First-principles data

We ran transition-state theory on r2SCAN+rVV10 (no better than guessing on published processes) on the initial uptake of trichloro(cyclopentadienyl)hafnium with no inhibitor on bare Cu(111) vs. AlN(0001) with every outermost Al atom capped, NH2:NH3 = 3:1 (at 10 Pa precursor) (remark: this method missed its lab check on sticking probabilities; first steps on ideal surfaces, not a film's selectivity; the limits are for a further step that takes 1 s or no time; this approach missed its lab check on selectivity) and found that its lower limit of log10 of the uptake rate on Cu(111) over that on AlN (150 °C) is 9.9, its lower limit of log10 of the uptake rate on Cu(111) over that on AlN (250 °C) is 6.0, its lower limit of log10 of the uptake rate on Cu(111) over that on AlN (350 °C) is 3.3, its upper limit of log10 of the uptake rate on Cu(111) over that on AlN (150 °C) is 12.8, its upper limit of log10 of the uptake rate on Cu(111) over that on AlN (250 °C) is 11.7 and its upper limit of log10 of the uptake rate on Cu(111) over that on AlN (350 °C) is 10.9.